Relaxed structures from a DFT study of interstitial H near the interface of HfO2 on In-terminated InAs(001)

They can include metastable forms and reference structures, such as a clean host or a free molecule. Learned potentials proposed many of the starting structures, and made any amorphous part.

A periodic cell (As40H3Hf42In48O95, net moment 1 μB), relaxed in r2SCAN:
228
Lattice="12.2171 0 0 0 12.2171 0 -0.5656 0.4822 28.2393" pbc="T T T"
O 0.83 0.74 0.044
In 11.995 2.765 0.231
In 5.883 3.259 0.194
In 8.613 6.888 0.403
In 9.277 11.907 0.461
In 2.852 0.145 0.678
In 2.755 6.513 0.755
As 10.666 7.958 1.601
As 1.199 4.619 1.698
As 7.367 4.896 1.696
As 7.348 10.776 1.787
As 10.361 1.616 1.862
As 4.564 1.671 1.918
As 4.53 8.021 1.856
As 1.319 10.704 2
In 2.888 3.233 3.232
In 11.906 6.216 3.187
In 9.028 9.279 3.239
In 8.846 3.298 3.26
In 5.967 0.098 3.427
In 12.007 0.124 3.351
In 5.899 6.329 3.356
In 2.896 9.279 3.483
As 1.361 1.698 4.797
As 10.449 4.724 4.808
As 4.346 4.771 4.824
As 1.28 7.663 4.803
As 7.497 7.811 4.843
As 7.453 1.71 4.871
As 10.451 10.829 4.856
As 4.425 10.835 4.96
In 5.877 3.229 6.348
In 12.037 3.21 6.323
In 12.015 9.258 6.314
In 2.842 0.173 6.379
In 8.963 0.153 6.394
In 2.809 6.232 6.399
In 8.966 6.253 6.373
In 5.974 9.296 6.427
As 1.36 10.759 7.836
As 4.359 1.711 7.892
As 10.535 1.669 7.86
As 1.282 4.737 7.939
As 7.405 4.752 7.872
As 4.382 7.76 7.875
As 10.506 7.761 7.893
As 7.487 10.824 7.96
In 9.003 3.238 9.334
In 12.025 12.264 9.339
In 5.889 6.265 9.439
In 2.876 9.267 9.443
In 5.872 12.359 9.396
In 2.852 3.23 9.453
In 12.016 6.303 9.508
In 9.008 9.245 9.492
As 1.306 1.599 10.823
As 7.467 1.701 10.794
As 10.413 4.778 10.947
As 4.429 10.776 10.941
As 4.335 4.809 10.981
As 1.346 7.817 11.05
As 7.401 7.759 11
As 10.644 10.706 10.956
In 8.908 12.218 12.209
In 11.966 3.13 12.3
In 5.991 3.264 12.326
In 2.835 12.321 12.365
In 8.923 6.284 12.596
In 5.962 9.325 12.61
In 2.79 6.262 12.65
In -0.058 9.338 12.767
As 4.508 1.624 13.657
As 10.31 1.628 13.671
As 1.266 4.479 13.897
As 7.726 10.745 13.958
As 7.333 4.707 14.11
As 10.58 7.634 14.103
As 4.292 7.918 14.161
As 1.527 11.02 14.216
In 6.027 12.336 15.143
In 3.11 3.153 15.211
In 11.878 0.414 15.324
In 8.822 2.949 15.378
In 5.591 6.092 15.527
In -0.258 5.821 15.616
In 9.514 9.313 15.797
In 3.236 9.684 15.956
O 11.116 10.779 16.032
O 10.356 4.278 16.063
O 3.925 4.884 16.078
H 1.017 6.907 16.136
O 5.14 10.787 16.223
O 6.573 1.631 16.475
O 2.688 1.738 16.61
O -0.183 1.94 16.834
H 8.185 9.354 16.892
O 9.352 1.885 17.161
O 1.586 9.302 17.344
O 10.861 8.373 17.571
O 5.609 6.336 17.667
O 8.422 6.56 17.67
Hf 10.75 3.329 17.821
O 4.132 9.042 17.832
Hf -0.248 10.146 17.758
O 11.767 5.349 17.858
Hf 1.442 1.712 18.05
Hf 3.852 5.288 18.092
Hf 5.673 10.376 18.183
Hf 5.809 1.805 18.272
O 4.667 3.364 18.339
O 0.8 11.943 18.305
Hf 10.231 6.725 18.527
O 7.52 11.424 18.5
O 4.866 12.279 18.515
O 2.263 3.935 18.587
O 10.11 10.943 18.571
Hf 9.058 0.563 18.734
O 2.299 6.552 18.768
Hf 7.071 6.829 19.016
O 6.917 8.907 18.994
O 9.679 4.598 19.143
Hf 2.581 8.685 19.107
O 0.109 3.091 19.228
O 7.526 2.016 19.283
Hf 0.768 5.194 19.505
O 10.023 2.129 19.642
O 2.577 1.285 19.705
O 0.457 9.632 19.695
Hf 8.643 10.012 19.706
O 2.903 10.585 19.803
O 9.015 7.799 19.877
O 11.734 6.907 20.015
O 4.357 5.128 20.068
O 7.22 5.091 20.107
O 4.342 7.926 20.207
Hf 3.459 3.233 20.261
Hf 8.443 3.492 20.318
O 5.349 10.469 20.257
Hf 1.228 11.525 20.414
O 5.024 1.901 20.465
Hf 4.237 12.131 20.485
O 11.733 12.544 20.582
O 9.002 11.887 20.689
O 2.159 4.907 21.044
Hf 11.527 2.391 21.103
O 1.832 7.87 21.151
O 10.22 9.571 21.23
Hf -0.06 8.447 21.297
O -0.294 4.566 21.398
Hf 3.457 6.526 21.434
O 6.875 7.332 21.479
Hf 5.61 8.925 21.514
O 7.674 9.805 21.706
O 1.222 2.543 21.842
O 2.645 12.181 21.856
O 5.796 12.359 21.926
O 6.963 3.301 22.046
O 9.713 3.258 21.988
Hf 8.87 7.998 22.013
O 8.872 5.892 22.065
Hf 10.552 11.543 22.065
O 0.396 10.483 22.184
O 3.723 2.941 22.314
Hf 6.9 5.326 22.325
O 4.997 5.638 22.531
Hf 5.499 1.984 22.607
O 11.188 1.187 22.718
O 10.843 7.484 22.67
Hf 10.554 5.125 22.81
O 4.213 8.082 22.794
Hf 1.414 4.482 22.917
Hf 2.312 1.471 23.23
Hf 7.144 11.427 23.169
O 5.585 10.117 23.253
O 2.732 5.894 23.353
O 9.014 12.299 23.37
O 0.076 5.669 23.842
Hf 9.819 1.972 23.963
O 8.592 8.089 23.986
O 10.819 10.656 24.041
O 4.071 1.068 24.119
O 6.685 1.079 24.106
O 11.091 3.537 24.125
O 1.878 3.17 24.349
O 1.018 0.445 24.373
O 6.849 5.367 24.355
Hf 4.531 6.157 24.449
Hf 0.705 10.613 24.365
Hf 4.249 9.272 24.563
O 9.82 5.756 24.686
O 0.372 8.608 24.701
O 2.726 10.591 24.733
Hf 10.578 7.846 24.814
O 8.378 3.048 24.89
O 7.766 10.567 24.974
O 5.753 7.835 25.08
O 3.19 7.667 25.277
O 10.613 0.978 25.523
O 4.137 4.555 25.458
Hf 11.575 4.83 25.719
Hf 7.468 8.615 25.719
Hf 9.617 11.227 25.674
Hf 8.24 4.899 25.875
Hf 6.998 1.844 25.954
O 5.056 10.464 26.049
Hf 3.916 12.269 25.999
Hf 1.344 7.389 26.097
O 9.713 9.157 26.059
O 1.367 5.356 26.188
Hf 0.312 1.022 26.292
Hf 2.526 3.686 26.31
O 11.521 6.837 26.261
O 0.169 11.127 26.317
O 2.414 1.444 26.553
O 0.258 3.141 26.573
O 8.096 6.785 26.607
O 8.211 0.512 26.66
O 5.27 1.292 26.709
O 6.899 3.667 26.968
O 10.025 4.353 26.974
H 2.897 6.724 27.406
O 1.015 8.462 27.746
O 6.924 8.92 27.669
O 10.068 11.192 27.693
O 3.502 11.484 27.857
O 3.349 4.082 28.021
In -0.418 10.018 28.161
In 5.168 10.11 28.206

A periodic cell (As40H3Hf42In48O95, charge -1), relaxed in r2SCAN:
228
Lattice="12.2171 0 0 0 12.2171 0 -0.5656 0.4822 28.2393" pbc="T T T"
O 0.838 0.732 0.039
In 12.004 2.758 0.237
In 5.883 3.254 0.21
In 8.613 6.881 0.403
In 9.273 11.901 0.463
In 2.846 0.126 0.697
In 2.754 6.505 0.756
As 10.665 7.95 1.601
As 1.201 4.612 1.702
As 7.373 4.889 1.7
As 7.347 10.768 1.786
As 10.362 1.609 1.858
As 4.56 1.661 1.92
As 4.529 8.011 1.857
As 1.312 10.689 2.01
In 2.891 3.227 3.241
In 11.906 6.209 3.193
In 9.026 9.272 3.241
In 8.851 3.289 3.267
In 5.967 0.091 3.427
In 12.006 0.118 3.357
In 5.902 6.323 3.361
In 2.894 9.266 3.49
As 1.363 1.69 4.8
As 10.452 4.715 4.813
As 4.349 4.764 4.829
As 1.278 7.653 4.811
As 7.497 7.805 4.846
As 7.455 1.702 4.871
As 10.451 10.821 4.858
As 4.425 10.826 4.96
In 5.879 3.219 6.348
In 12.043 3.202 6.325
In 12.015 9.252 6.316
In 8.966 0.147 6.394
In 2.845 0.164 6.379
In 2.81 6.223 6.401
In 8.966 6.245 6.373
In 5.972 9.291 6.427
As 1.363 10.751 7.838
As 4.363 1.699 7.894
As 10.54 1.66 7.862
As 1.286 4.727 7.945
As 7.407 4.742 7.874
As 4.386 7.752 7.879
As 10.506 7.754 7.894
As 7.488 10.818 7.96
In 9.007 3.232 9.327
In -0.187 12.256 9.333
In 2.855 3.218 9.446
In 5.891 6.255 9.435
In 2.882 9.259 9.44
In 5.876 12.35 9.392
In 12.018 6.298 9.5
In 9.009 9.238 9.483
As 1.306 1.591 10.825
As 7.472 1.693 10.791
As 10.417 4.771 10.945
As 4.433 10.769 10.946
As 4.34 4.796 10.982
As 7.406 7.749 11
As 1.352 7.807 11.049
As 10.649 10.695 10.952
In 8.93 12.222 12.183
In -0.244 3.131 12.285
In 5.993 3.25 12.314
In 2.839 12.317 12.353
In 2.79 6.246 12.637
In 8.934 6.281 12.588
In 5.961 9.307 12.598
In -0.056 9.32 12.753
As 4.509 1.616 13.66
As 10.326 1.619 13.666
As 1.259 4.476 13.904
As 7.722 10.761 13.936
As 7.334 4.699 14.101
As 10.576 7.636 14.116
As 4.293 7.904 14.16
As 1.534 11.008 14.209
In 6.021 12.326 15.132
In 3.101 3.142 15.192
In 11.895 0.402 15.31
In 8.842 2.954 15.352
In 5.59 6.075 15.519
In -0.25 5.834 15.608
In 9.451 9.391 15.689
In 3.233 9.672 15.943
O 11.1 10.778 16.022
O 10.361 4.279 16.061
O 3.923 4.868 16.079
H 1.034 6.906 16.14
O 5.143 10.772 16.221
O 6.554 1.606 16.484
O 2.678 1.733 16.604
O -0.193 1.928 16.833
H 8.239 9.329 16.916
O 9.34 1.889 17.155
O 1.583 9.298 17.339
O 10.883 8.359 17.599
O 5.606 6.323 17.667
O 8.419 6.543 17.673
Hf -0.27 10.12 17.742
Hf 10.746 3.323 17.811
O 4.126 9.033 17.829
O 11.766 5.346 17.855
Hf 1.435 1.7 18.043
Hf 3.848 5.275 18.087
Hf 5.667 10.366 18.177
Hf 5.799 1.79 18.272
O 4.66 3.352 18.344
O 0.798 11.935 18.304
Hf 10.231 6.722 18.522
O 7.514 11.415 18.495
O 4.854 12.264 18.517
O 2.257 3.926 18.586
O 10.107 10.944 18.566
Hf 9.05 0.56 18.721
O 2.296 6.543 18.767
Hf 7.068 6.819 19.011
O 6.914 8.898 18.985
O 9.678 4.582 19.144
Hf 2.572 8.677 19.097
O 0.102 3.083 19.225
O 7.518 2.004 19.284
Hf 0.761 5.184 19.501
O 10.017 2.114 19.641
O 2.571 1.274 19.701
O 0.452 9.626 19.689
Hf 8.642 10.005 19.693
O 2.901 10.569 19.807
O 9.009 7.792 19.875
O 11.729 6.891 20.023
O 4.351 5.118 20.067
O 7.217 5.081 20.106
O 4.341 7.917 20.205
Hf 3.451 3.223 20.258
Hf 8.439 3.481 20.313
O 5.348 10.459 20.257
Hf 1.222 11.518 20.396
O 5.014 1.887 20.468
Hf 4.231 12.117 20.487
O 11.727 12.536 20.582
O 8.997 11.877 20.683
O 2.152 4.9 21.041
Hf 11.521 2.383 21.098
O 1.828 7.864 21.146
O 10.216 9.564 21.224
Hf -0.064 8.441 21.29
O -0.299 4.553 21.399
Hf 3.451 6.518 21.426
O 6.872 7.324 21.478
Hf 5.606 8.915 21.512
O 7.671 9.797 21.703
O 1.22 2.535 21.835
O 2.637 12.174 21.852
O 5.792 12.348 21.927
O 6.955 3.292 22.045
O 9.707 3.251 21.985
Hf 8.866 7.993 22.008
O 8.868 5.886 22.064
Hf 10.546 11.536 22.057
O 0.389 10.474 22.181
O 3.717 2.937 22.314
Hf 6.897 5.317 22.322
O 4.994 5.635 22.525
Hf 5.491 1.975 22.606
O 11.184 1.181 22.715
O 10.839 7.48 22.668
Hf 10.549 5.118 22.807
O 4.207 8.075 22.791
Hf 1.409 4.474 22.913
Hf 2.306 1.462 23.225
Hf 7.141 11.417 23.166
O 2.726 5.887 23.347
O 5.582 10.107 23.253
O 9.009 12.294 23.362
O 0.071 5.661 23.839
Hf 9.814 1.963 23.96
O 8.587 8.082 23.983
O 10.811 10.649 24.038
O 4.065 1.058 24.113
O 6.681 1.071 24.104
O 11.083 3.53 24.123
O 1.868 3.161 24.344
O 1.013 0.435 24.368
O 6.845 5.359 24.351
Hf 4.525 6.149 24.442
Hf 0.696 10.604 24.358
Hf 4.243 9.263 24.561
O 9.815 5.749 24.683
O 0.367 8.6 24.7
O 2.719 10.581 24.729
Hf 10.573 7.838 24.811
O 8.373 3.04 24.888
O 7.764 10.561 24.973
O 5.748 7.826 25.077
O 3.184 7.657 25.273
O 4.13 4.542 25.44
O 10.611 0.971 25.519
Hf 11.569 4.822 25.717
Hf 7.463 8.607 25.717
Hf 9.617 11.219 25.676
Hf 8.235 4.89 25.876
Hf 6.994 1.836 25.952
O 5.048 10.452 26.049
Hf 3.907 12.26 25.998
Hf 1.338 7.381 26.097
O 9.708 9.149 26.057
O 1.362 5.346 26.185
Hf 0.312 1.014 26.29
Hf 2.524 3.677 26.305
O 11.516 6.829 26.258
O 0.158 11.118 26.312
O 2.411 1.441 26.538
O 0.251 3.132 26.57
O 8.091 6.777 26.603
O 8.21 0.506 26.657
O 5.268 1.275 26.703
O 6.893 3.658 26.965
O 10.018 4.348 26.969
H 2.889 6.717 27.403
O 1.011 8.455 27.743
O 6.921 8.911 27.664
O 10.064 11.185 27.692
O 3.491 11.478 27.853
O 3.357 4.081 28.006
In -0.423 10.011 28.168
In 5.164 10.102 28.211

A periodic cell (As40H3Hf42In48O95, charge -1), relaxed in r2SCAN:
228
Lattice="12.2171 0 0 0 12.2171 0 -0.5656 0.4822 28.2393" pbc="T T T"
O 0.855 0.732 0.057
In 5.902 3.264 0.212
In 12.035 2.755 0.252
In 8.637 6.889 0.414
In 9.317 11.912 0.434
In 2.877 0.134 0.705
In 2.789 6.527 0.762
As 10.682 7.988 1.6
As 1.224 4.644 1.702
As 7.38 4.914 1.705
As 7.377 10.809 1.77
As 10.37 1.627 1.859
As 4.578 1.689 1.925
As 4.547 8.043 1.872
As 1.326 10.713 2.018
In 2.918 3.272 3.24
In 11.945 6.267 3.188
In 9.051 9.327 3.237
In 8.87 3.33 3.267
In 6.007 0.135 3.422
In 12.028 0.159 3.361
In 5.929 6.364 3.372
In 2.915 9.309 3.502
As 1.376 1.753 4.792
As 4.362 4.82 4.837
As 10.476 4.782 4.79
As 1.287 7.722 4.834
As 7.519 7.871 4.841
As 7.464 1.763 4.881
As 4.443 10.893 4.95
As 10.462 10.882 4.867
In 12.068 3.291 6.307
In 12.036 9.343 6.342
In 2.871 0.242 6.367
In 8.99 0.227 6.404
In 5.891 3.287 6.364
In 2.835 6.296 6.409
In 9.015 6.33 6.352
In 5.994 9.37 6.416
As 10.564 1.77 7.848
As 7.458 4.826 7.84
As 4.35 1.784 7.912
As 1.297 4.81 7.947
As 10.528 7.835 7.909
As 4.4 7.851 7.871
As 1.372 10.881 7.852
As 7.486 10.913 7.955
In 9.044 3.337 9.325
In -0.142 0.217 9.357
In 5.876 0.227 9.401
In 5.951 6.353 9.373
In 2.888 9.37 9.422
In 2.828 3.293 9.473
In -0.163 6.388 9.518
In 9.028 9.356 9.465
As 7.478 1.811 10.763
As 4.412 4.883 10.896
As 10.673 10.839 10.901
As 1.24 1.791 10.967
As 10.393 4.922 10.965
As 7.402 7.88 10.971
As 1.359 7.952 11.05
As 4.396 10.894 10.957
In 8.963 12.358 12.129
In 6.071 3.421 12.307
In 2.799 0.216 12.398
In 11.843 3.356 12.483
In 2.996 6.467 12.489
In 8.955 6.504 12.605
In 5.939 9.411 12.566
In -0.079 9.497 12.751
As 4.591 1.702 13.611
As 10.211 1.713 13.784
As 1.613 4.584 13.771
As 7.715 10.889 13.858
As 7.44 4.73 14.129
As 10.682 7.797 14.154
As 4.36 7.997 14.2
As 1.497 11.148 14.275
H 1.027 5.456 14.858
In 10.72 5.027 15.101
In 5.956 12.32 15.097
In 3.235 3.129 15.247
In 11.768 0.471 15.428
In 5.653 6.086 15.498
In 8.424 2.519 15.615
In 9.365 9.525 15.551
In 3.199 9.743 15.952
O 3.952 4.915 16.072
O 11.039 10.822 16.09
O 5.15 10.795 16.234
O 6.661 1.631 16.472
O 2.717 1.702 16.595
O 9.493 4.016 16.593
O -0.143 2.13 16.79
H 8.227 9.346 16.848
O 9.547 1.411 17.21
O 1.557 9.264 17.321
O 10.92 8.302 17.639
O 5.624 6.324 17.664
O 8.444 6.498 17.673
Hf -0.319 10.047 17.745
O 11.679 5.181 17.799
O 4.112 9.038 17.814
Hf 1.447 1.702 18.026
Hf 10.653 3.162 17.961
Hf 3.86 5.299 18.077
Hf 5.682 10.326 18.188
Hf 5.826 1.799 18.322
O 4.689 3.352 18.3
O 0.755 11.97 18.303
O 2.268 3.902 18.543
Hf 10.267 6.626 18.486
O 4.907 12.258 18.501
O 7.529 11.334 18.574
O 2.273 6.523 18.701
O 10.118 10.821 18.705
Hf 9.086 0.415 18.86
Hf 7.098 6.753 19.017
O 6.893 8.83 19.016
Hf 2.558 8.66 19.084
O 7.566 2.006 19.254
O 0.13 3.001 19.298
O 9.743 4.57 19.357
Hf 0.736 5.104 19.43
O 2.606 1.294 19.676
O 9.999 2.079 19.698
O 0.458 9.599 19.69
Hf 8.626 9.881 19.756
O 2.88 10.583 19.752
O 9.013 7.717 19.889
O 4.346 5.108 20.049
O 11.77 6.832 19.983
O 7.184 5.021 20.116
Hf 3.465 3.212 20.231
O 4.309 7.891 20.191
O 5.317 10.424 20.246
O 5.051 1.881 20.421
Hf 8.436 3.464 20.39
Hf 1.191 11.487 20.389
Hf 4.217 12.101 20.457
O 11.679 12.48 20.602
O 8.944 11.78 20.849
O 2.133 4.862 21.008
O 1.828 7.843 21.133
Hf 11.522 2.34 21.156
Hf -0.076 8.377 21.269
O 10.209 9.482 21.28
O -0.302 4.505 21.433
Hf 3.432 6.486 21.42
O 6.855 7.258 21.493
Hf 5.597 8.867 21.495
O 7.652 9.696 21.709
O 2.626 12.155 21.823
O 1.204 2.486 21.872
O 5.8 12.323 21.886
Hf 8.864 7.894 22.027
O 9.707 3.179 22.057
O 6.951 3.255 22.075
O 8.851 5.798 22.085
Hf 10.563 11.465 22.121
O 0.389 10.434 22.186
O 3.715 2.881 22.274
Hf 6.868 5.277 22.352
O 4.962 5.574 22.527
Hf 5.491 1.927 22.605
O 10.848 7.392 22.663
O 11.186 1.116 22.756
Hf 10.551 5.064 22.834
O 4.22 8.033 22.786
Hf 1.404 4.44 22.902
Hf 7.171 11.377 23.106
Hf 2.313 1.429 23.231
O 5.578 10.098 23.22
O 2.704 5.873 23.332
O 9.041 12.22 23.494
O 0.078 5.615 23.861
Hf 9.834 1.929 24.005
O 8.6 8.027 23.991
O 4.084 1.031 24.102
O 6.698 1.034 24.074
O 10.842 10.576 24.078
O 11.103 3.488 24.163
O 1.899 3.14 24.34
O 6.837 5.337 24.369
Hf 4.508 6.134 24.437
Hf 0.73 10.572 24.375
O 1.024 12.624 24.376
Hf 4.271 9.246 24.552
O 9.825 5.721 24.705
O 0.386 8.568 24.703
O 2.749 10.568 24.71
Hf 10.588 7.817 24.816
O 8.379 3.017 24.894
O 7.736 10.503 24.938
O 5.752 7.802 25.07
O 3.185 7.65 25.261
O 4.127 4.53 25.435
O 10.635 0.934 25.559
Hf 9.582 11.187 25.641
Hf 11.584 4.804 25.737
Hf 7.47 8.569 25.721
Hf 6.989 1.807 25.931
Hf 8.247 4.862 25.893
Hf 3.908 12.229 25.999
Hf 1.352 7.365 26.11
O 9.689 9.119 26.054
O 5.049 10.425 26.054
O 1.374 5.336 26.206
Hf 0.329 0.981 26.311
Hf 2.528 3.657 26.308
O 11.524 6.819 26.27
O 0.255 11.092 26.34
O 2.426 1.423 26.542
O 8.2 0.473 26.633
O 0.277 3.118 26.582
O 8.089 6.744 26.626
O 5.271 1.245 26.685
O 6.9 3.622 26.97
O 10.027 4.325 26.984
H 2.924 6.718 27.41
O 6.935 8.904 27.665
O 10.088 11.181 27.657
O 1.029 8.449 27.751
O 3.512 11.473 27.865
O 3.375 4.072 27.998
In -0.396 10.019 28.173
In 5.191 10.105 28.218

A periodic cell (As40H3Hf42In48O95, charge -1), relaxed in r2SCAN:
228
Lattice="12.2171 0 0 0 12.2171 0 -0.5656 0.4822 28.2393" pbc="T T T"
O 0.847 0.735 0.043
In 12.023 2.757 0.237
In 5.899 3.263 0.205
In 8.625 6.891 0.407
In 9.301 11.9 0.439
In 2.866 0.134 0.696
In 2.764 6.524 0.765
As 10.671 7.98 1.601
As 1.201 4.636 1.708
As 7.37 4.911 1.703
As 7.362 10.796 1.78
As 10.36 1.623 1.851
As 4.565 1.685 1.923
As 4.531 8.039 1.867
As 1.315 10.712 2.012
In 2.898 3.258 3.242
In 11.911 6.25 3.199
In 9.034 9.305 3.244
In 8.852 3.313 3.265
In 5.979 0.121 3.426
In 12.009 0.149 3.356
In 5.905 6.352 3.366
In 2.897 9.3 3.498
As 1.354 1.736 4.799
As 4.343 4.804 4.837
As 10.438 4.765 4.81
As 1.269 7.706 4.829
As 7.496 7.847 4.847
As 7.443 1.748 4.884
As 10.447 10.866 4.866
As 4.421 10.875 4.963
In 12.039 3.268 6.314
In 12.013 9.317 6.34
In 2.843 0.222 6.38
In 8.964 0.199 6.4
In 5.869 3.271 6.37
In 2.808 6.274 6.406
In 8.951 6.289 6.384
In 5.976 9.345 6.424
As 4.329 1.77 7.919
As 10.521 1.751 7.852
As 1.274 4.786 7.948
As 7.38 4.808 7.905
As 4.385 7.813 7.875
As 10.493 7.806 7.898
As 1.35 10.844 7.863
As 7.468 10.887 7.964
In -0.187 0.182 9.339
In 8.988 3.295 9.349
In 5.86 0.211 9.401
In 2.895 9.339 9.424
In 2.82 3.293 9.483
In 5.851 6.321 9.471
In 12.007 6.355 9.504
In 8.987 9.297 9.471
As 7.43 1.782 10.813
As 1.253 1.726 10.92
As 10.618 10.816 10.884
As 10.4 4.846 10.965
As 4.278 4.88 11.039
As 7.383 7.826 11.011
As 1.356 7.89 11.016
As 4.412 10.856 10.959
In 8.903 12.292 12.169
In 11.898 3.251 12.42
In 6.004 3.392 12.355
In 2.83 12.414 12.373
In 8.94 6.389 12.598
In 5.942 9.388 12.607
In -0.028 9.501 12.626
In 2.739 6.377 12.689
As 4.495 1.736 13.672
As 10.209 1.685 13.721
As 7.719 10.826 13.943
As 10.708 7.789 13.975
As 1.167 4.654 14.095
As 7.399 4.743 14.159
As 4.298 7.971 14.19
As 1.514 11.104 14.211
In 5.978 12.375 15.11
In 3.041 3.187 15.248
In 11.814 0.443 15.31
In 8.525 2.676 15.522
In 5.612 6.11 15.517
In 11.391 5.583 15.576
In 9.504 9.381 15.661
In 3.221 9.741 15.944
O 10.089 3.996 16.137
O 3.91 4.924 16.057
O 11.091 10.815 16.054
O 5.141 10.831 16.224
O 6.693 1.71 16.441
H 10.2 6.599 16.451
O 2.766 1.719 16.634
O -0.107 1.963 16.804
H 8.258 9.27 16.854
O 9.447 1.617 17.199
O 1.572 9.274 17.309
O 5.568 6.367 17.664
O 8.317 6.459 17.734
O 10.869 8.445 17.719
O 11.833 5.192 17.767
O 4.126 9.062 17.812
Hf -0.269 10.137 17.759
Hf 10.741 3.172 17.854
Hf 1.488 1.682 18.056
Hf 3.841 5.307 18.065
Hf 5.684 10.366 18.181
Hf 5.844 1.831 18.276
O 4.716 3.387 18.313
O 0.822 11.948 18.345
Hf 10.203 6.652 18.387
O 7.54 11.369 18.519
O 4.919 12.297 18.497
O 2.29 3.91 18.57
O 2.279 6.546 18.707
O 10.136 10.929 18.653
Hf 9.072 0.481 18.821
O 6.899 8.88 18.998
Hf 7.007 6.791 19.069
Hf 2.577 8.68 19.079
O 9.725 4.554 19.15
O 7.556 2.028 19.268
O 0.14 3.006 19.256
Hf 0.755 5.132 19.467
O 2.647 1.316 19.707
O 10.031 2.092 19.672
O 0.497 9.605 19.689
Hf 8.659 9.92 19.703
O 2.913 10.593 19.768
O 11.746 6.835 19.933
O 8.996 7.757 19.86
O 4.372 5.155 20.042
O 7.204 5.034 20.125
Hf 3.51 3.241 20.232
O 4.334 7.918 20.189
O 5.343 10.462 20.244
Hf 8.472 3.491 20.333
O 5.084 1.909 20.429
Hf 1.227 11.472 20.439
Hf 4.244 12.139 20.46
O 11.729 12.494 20.605
O 8.97 11.815 20.792
O 2.17 4.873 21.017
Hf 11.54 2.345 21.127
O 1.827 7.827 21.127
Hf -0.082 8.354 21.217
O 10.23 9.509 21.233
O -0.285 4.532 21.397
Hf 3.457 6.509 21.423
O 6.859 7.283 21.473
Hf 5.613 8.907 21.493
O 7.673 9.733 21.688
O 2.66 12.16 21.845
O 1.211 2.505 21.877
O 5.813 12.344 21.898
O 9.729 3.218 22.009
Hf 8.875 7.928 21.989
O 6.982 3.269 22.074
O 8.872 5.827 22.052
Hf 10.568 11.484 22.092
O 0.401 10.442 22.187
O 3.735 2.897 22.282
Hf 6.895 5.286 22.343
O 4.989 5.592 22.528
Hf 5.516 1.956 22.603
O 10.855 7.416 22.642
O 11.18 1.137 22.734
Hf 10.564 5.084 22.814
O 4.228 8.058 22.779
Hf 1.424 4.454 22.899
Hf 7.175 11.395 23.118
Hf 2.332 1.446 23.232
O 5.592 10.109 23.227
O 2.729 5.881 23.337
O 9.043 12.238 23.458
O 0.088 5.629 23.84
Hf 9.833 1.942 23.985
O 8.606 8.048 23.966
O 4.095 1.05 24.116
O 6.708 1.048 24.084
O 11.105 3.503 24.14
O 10.839 10.59 24.056
O 1.911 3.156 24.34
O 1.029 0.421 24.364
O 6.854 5.347 24.365
Hf 4.526 6.14 24.44
Hf 0.729 10.582 24.358
Hf 4.271 9.256 24.551
O 9.831 5.732 24.684
O 0.391 8.582 24.701
O 2.747 10.574 24.711
Hf 10.594 7.83 24.794
O 8.386 3.027 24.891
O 7.751 10.522 24.944
O 5.763 7.815 25.063
O 3.197 7.657 25.267
O 4.141 4.541 25.446
O 10.633 0.95 25.538
Hf 9.599 11.198 25.639
Hf 11.59 4.814 25.719
Hf 7.484 8.578 25.707
Hf 6.999 1.819 25.938
Hf 8.254 4.873 25.884
O 9.702 9.127 26.041
O 5.053 10.441 26.049
Hf 3.92 12.246 25.999
Hf 1.355 7.376 26.103
O 1.378 5.345 26.193
O 11.528 6.825 26.25
Hf 0.33 0.994 26.295
Hf 2.533 3.669 26.308
O 0.228 11.106 26.323
O 2.427 1.432 26.541
O 8.209 0.485 26.637
O 0.278 3.127 26.571
O 8.101 6.756 26.616
O 5.28 1.26 26.7
O 6.909 3.638 26.969
O 10.037 4.335 26.972
H 2.909 6.722 27.416
O 1.019 8.454 27.747
O 6.933 8.909 27.653
O 10.079 11.178 27.659
O 3.51 11.477 27.861
O 3.37 4.077 28.005
In -0.403 10.023 28.163
In 5.186 10.104 28.211
